DFT results

| formula | symmetry | case | method | remark | result |
|---|---|---|---|---|---|
| surface step CH3CH2CH(ads) → CH3CH2C(ads) + H(ads) on CsCl-structured RuSi(110) with mixed Ru/Si termination | - | - | optB88-vdW//rev-vdW-DF2 | the same calculation in rev-vdW-DF2 missed its lab check | activation barrier relative to the adsorbed reactant 0.20 eV |
| hydroxylated (0001) surface of α-Al2O3 with a bridging OH density of 15.3 nm⁻² | - | Cl atom (in ClHSi; bonded to Si) of the adsorbed product of the step O-H* + O-SiHCl2* → (O)2SiHCl* + HCl (earlier: SiHCl3 binds at O-H and loses Cl as HCl), θ = 0.73 nm⁻² | r2SCAN ΔSCF on r2SCAN+rVV10 geometries | not checked against measurements; the product may have lower forms | chemical shift ΔEb of the chlorine 2p3/2 binding energy relative to chlorine bonded to silicon in SiHCl3 vapour -3.07 eV; initial-state Cl 2p3/2 chemical shift referenced to Si-bonded Cl in the free SiHCl3 molecule -2.13 eV; final-state component ΔE_final of the Cl 2p3/2 shift from Cl bonded to Si in SiHCl3 gas -0.94 eV |
| zinc-blende GeSi | F-43m | Bi on Ge's site, ordered model, charge +1, no free-carrier scattering, 1e20 defects/cm³ | r2SCAN + T-matrix and Boltzmann transport | this method missed its lab check on dopants that give free carriers; the real, disordered material conducts heat much less well | mean phonon relaxation rate due to defect scattering at 0.5 THz 0.039 ns⁻¹; mean phonon relaxation rate due to defect scattering at 1 THz 0.94 ns⁻¹; mean phonon relaxation rate due to defect scattering at 1.5 THz 13 ns⁻¹; mean phonon relaxation rate due to defect scattering at 2 THz 260 ns⁻¹; mean phonon relaxation rate due to defect scattering at 3 THz 56 ns⁻¹; mean phonon relaxation rate due to defect scattering at 4 THz 50 ns⁻¹ |
| surface-bound Ru(CH3C(O)CHC(CH2)O) on ruthenium (10-15) | - | - | optB88-vdW//rev-vdW-DF2 | the same calculation in rev-vdW-DF2 missed its lab check | formation energy (reference phases: Ru(s), CH4(g), H2O(g), H2(g)) 3.23 eV |
| Rh | Fm-3m | Rh interstitial (Rh_i), most stable open-site configuration found, dumbbells excluded | r2SCAN + dilute-defect thermodynamics with r2SCAN vibrations | not checked against measurements | base-10 logarithm of the equilibrium number of defects per lattice site at 400 °C -39.7 |
| bare (110) face of tungsten | - | reaction [C5H7O2]* + HfCl4 → Cl* + [C5H7O2]HfCl3* at a full inhibitor layer of acetylacetone (enol) (bound by Hacac → C5H7O2* + ½ H2; 2.7 per nm²), A = 1.48 nm² per cell | r2SCAN+rVV10 | not checked against measurements | reaction energy before product desorption, relative to the separated reactants -0.07 eV |
| yttrium aluminum garnet (Al5Y3O12) | - | Ni atom occupying an Al lattice site (Ni_Al), at the 16a Wyckoff position with 6 O nearest neighbours, average distance 1.92 Å | G0W0 from r2SCAN + r2SCAN relaxation energies | less sure for a partly filled d or f shell; the host's gap may be too narrow; not converged with the cell's size; not checked against measurements | charge-state transition level (+/0) referenced to the VBM 2.44 eV |
| β-phase ZrF4(100) | - | ligand transfer F* + CCl4 → Cl* + CFCl3, which hands Cl to a top Zr atom (originally bonded to 6 F), surface area of 1.54 nm² per cell | r2SCAN+rVV10 | this method missed its lab check on barriers | intrinsic activation energy (relative to the adsorbed reactant) 0.51 eV; transition-state energy vs. reactants at infinite separation -0.07 eV; energy barrier of the back reaction from an intermediate 0.24 eV; overall energy barrier, desorption included (largest energy rise from any state to any later state) 0.57 eV |
| the gas-phase dissociative ionization e⁻ + Zr(NMe2)(OH) → Zr(OH) + NMe2⁺ + 2 e⁻ | - | - | r2SCAN-D4//ωB97X-D3(BJ) | not checked against measurements; a ground state's spin is unsure; the ion is taken intact, though it has a lower isomer | 0 K thermochemical limit for the reaction 12.34 eV |
| amorphous phase of InGaZnO4 (3 K/ps quench) | - | O atom (neighbours Ga at 1.94 Å (which has 5 O), Ga at 1.99 Å (5 O), In at 2.24 Å (5 O), In at 2.30 Å (6 O); 1.74 Å from the defect) at an O vacancy (charge +2; the missing O was bonded to 3 Ga; nearest metals Ga at 1.7 Å, Ga at 2.1 Å, Ga at 2.7 Å, Ga at 2.7 Å and In at 3.3 Å), 1 eV broadening applied, energy calibrant: measured ZnO peak | r2SCAN with half a core hole | not checked against measurements; a learned potential made the glass; includes a lasting rearrangement of the glass | X-ray absorption cross-section σ at O K-edge peak 1 of 2 1.23 Mb; cross section at the 2nd of 2 maxima in the O K-edge NEXAFS 0.99 Mb |
| single H2O inserted into amorphous In-Ga-Zn oxide (10:1:1 cation ratio) as an intact molecule or an OH pair | - | at a site beside a void where it rests at charge 0 as two hydroxyls, with O bonded to In at 2.24 Å, In at 2.24 Å, In at 2.25 Å, and O bonded to Zn at 1.95 Å, In at 2.15 Å, Fermi level at the conduction band minimum, against water vapour | r2SCAN meta-GGA | a learned potential made the glass; not checked against measurements, and a related check on crystals missed; without dispersion; one site in one model | E_form, charge state 0 -1.81 eV |
| chlorinated (-111)-oriented slab of monoclinic HfO2 with 9.2 × 10¹⁴ chlorine atoms per cm² | - | reaction Hf(DME)* + 4 Cl* → Hf vacancy + HfCl4(DME)(g) (DME = 1,2-dimethoxyethane) at a top Hf atom (originally bonded to 4 O and 3 Cl), surface area of 1.31 nm² per cell | HSE06-D3(BJ)//r2SCAN+rVV10 | not checked against measurements; includes the strain of a crowded layer; may include a rearrangement of the surface | etch product desorption energy 1.78 eV |
| amorphous In-Ga-Zn-O (In:Ga:Zn = 3:1:1) | - | O atom (bonded to 4 In; 3.10 Å from the defect) at an O vacancy (charge +2; the missing O was bonded to 3 In and 1 Ga; nearest metals Ga at 2.1 Å, In at 2.5 Å, In at 2.5 Å, In at 2.7 Å and In at 3.3 Å) | HSE06 on r2SCAN geometries | such values missed their lab check; a learned potential made the glass | ¹⁷O C_Q 1.97 MHz |
| N on O's site in amorphous In-Zn oxide (In:Zn = 1:1) | - | at an O site originally bonded to In at 2.08 Å, In at 2.12 Å, In at 2.15 Å | r2SCAN meta-GGA | a learned potential made the glass; not checked against measurements, and a related check on crystals missed; the RPA puts such levels lower in energy; one site in one model; may include the glass's own relaxation; includes a lasting rearrangement of the glass | charge-state transition level (+/-) under the CBM 0.65 eV |
| amorphous In-Ga-Zn-O (In:Ga:Zn = 1:2:1) | - | O atom (neighbours Ga at 1.87 Å (which has 5 O), Ga at 1.88 Å (5 O), Zn at 2.01 Å (5 O)), quenched structure 1, no defects, broadening of 1 eV, energy axis shifted so the ZnO peak matches experiment | r2SCAN with half a core hole | not checked against measurements; a learned potential made the glass | X-ray absorption cross-section σ at O K-edge peak 1 of 4 0.81 Mb; cross section at the 2nd of 4 maxima in the O K-edge NEXAFS 0.76 Mb; photoabsorption cross-section σ at the 3rd of 4 O K-edge peaks 1.23 Mb; oxygen K-edge X-ray absorption cross section at peak 4 of 4 0.71 Mb |
| 4H-SiC | - | defect pair of H at an interstitial site and antisite C on the Si sublattice (H_i–C_Si), 4H polytype, charge +1, Cs symmetry, local vibrational mode: the 2nd highest of 6 | r2SCAN meta-GGA | may lie within the host's longitudinal optical band | tilt of the defect C atom's oscillation direction away from the c-axis 83 degrees |
| Mo(110) surface with a 1/2 ML (2×1) oxygen overlayer in threefold sites | - | surface Mo atom (bonded to O and 10 Mo, and to C and In of the adsorbate; 1.1 Å below the adsorbate-free surface's top heavy atom) beside reacted InMe3 (split into CH3In (on Mo) and 2 × CH3 (on Mo)), θ = 0.89 nm⁻² | r2SCAN+rVV10 | other products may be lower | bond length d(Mo-O) 2.10 Å; shortest Mo–Mo bond length 2.62 Å; max. Mo-Mo bond distance 3.23 Å; distance from surface Mo to the bonded C atom of the adsorbate 2.35 Å; distance from surface Mo to the bonded In atom of the adsorbate 3.06 Å |
| cristobalite-like GeSe2 | I-42d | Ta atom occupying a Ge lattice site (Ta_Ge) | DD-RSH-CAM | this method missed its lab check on levels | 300 K emission peak width (FWHM) for capture of a CBM electron by the +1 charge state 0.24 eV |
| adsorbed H2S on bare Cu(111) | - | non-dissociative adsorption, θ = 1.14 nm⁻² | r2SCAN+rVV10 | - | deformation energy of the surface 0.05 eV; adsorbate preparation energy 0.00 eV; interaction energy between the deformed adsorbate and the deformed surface -0.63 eV; non-local van der Waals contribution to the adsorption energy -0.20 eV; ΔE_ZPE on adsorption 0.06 eV; ω_max of the adsorbate (harmonic) 2627 cm-1 |
| gas-phase reaction SeH(nPr) → Se + C3H8 | - | - | CCSD(T)//PBE0-D3(BJ) | not checked against measurements | ΔH_298K for the reaction 152.2 kJ/mol |
| sublimation Zn2(C14H25N2Si)2(Me)2(s) → Zn2(C14H25N2Si)2(Me)2(g) (C14H25N2Si has SMILES CC(C)C(C)(C)[Si](C)(C)[N-]Cc1ccccn1) | - | molecular solid, space group: P21/c, formula units per primitive cell: 2 | PBE0-D4//rev-vdW-DF2 | the same calculation in rev-vdW-DF2 missed its lab check on differences between like compounds | E_sub (no ZPE or thermal corrections) 170.5 kJ/mol; ΔH_sub(298 K) estimated as ΔE_static − 2RT 165.5 kJ/mol; van der Waals (D4) contribution to the static-lattice sublimation energy 203.9 kJ/mol |
| isolated system of one neutral helium atom and one neutral nickel atom | - | most stable electronic state found, plus sign indicates excess positive charge on the Ni side | scalar-relativistic r2SCAN | - | dipole moment at R = 0.05 Å 0.69 D; dipole moment at R = 0.07 Å 0.89 D; dipole moment at R = 0.1 Å 1.03 D; dipole moment at R = 0.125 Å 1.09 D; dipole moment at R = 0.15 Å 1.15 D; dipole moment at R = 0.2 Å 1.26 D |
| Zr5AlSn3 | P63/mcm | r2SCAN structure | LAK + Boltzmann transport with a constant relaxation time | the same calculation in r2SCAN missed its lab check on Hall coefficients for a constant mean free path; so anisotropic that a polycrystal's value can lie far from the mean | ordinary low-field Hall coefficient RH for B ∥ a at 295 K (negative for electrons) -0.598 ×10⁻¹⁰ m³/C; normal Hall coefficient at 295 K in a weak magnetic field parallel to c (negative for n-type conduction) 6.09 ×10⁻¹⁰ m³/C; direction-averaged ordinary low-field Hall coefficient RH at 295 K (negative for electrons) 1.63 ×10⁻¹⁰ m³/C |
| In2O3 (Ia-3) at a substitutional W doping level of 1.9×10²¹/cm³ (6.25% of In positions) | - | neutral dopant in a periodic supercell, site coordinated by 6 O, undoped r2SCAN lattice parameters, site symmetry 2, without SOC | TASK on r2SCAN geometries | the same calculation in HSE06 missed its lab check; another form is close in energy, and other methods may prefer it; the mass is rough, as the band is strongly mixed | optical (conductivity) effective mass of electrons 0.547 mₑ; plasma energy Ep without background dielectric screening 2.19 eV |